Calculated properties

Formula  Symmetry  System  Method  Seebeck coefficient with 10¹⁹ electrons per cm³ at 600 K by AMSET [μV/K]  Peak power factor with electrons at 600 K by AMSET [μW/(cm K²)]  Peak power factor with electrons at 600 K by AMSET along the best axis [μW/(cm K²)]  Ratio of the best axis's peak power factor with electrons at 600 K by AMSET to the worst axis's at that doping  Peak figure of merit with electrons at 600 K for an assumed lattice
Mg$_2$HgZnSb$_4$  P2$_1$, monoclinic  temperature: 600, bands: hse06, carriers: electrons, doping: 19  AMSET without the carriers' screening of phonons (r2SCAN's bands fitted to HSE06's, with spin-orbit coupling)  -330  29.6  32.4  1.2  1.05